Simulation summary

With GGA-PBEsol, we obtain for In3Al2P2As3 [R3m] a compression modulus of 66 GPa. Calculations on Ga4AlN5 [I-4] with GGA-PBEsol yield a compression modulus of 191 GPa.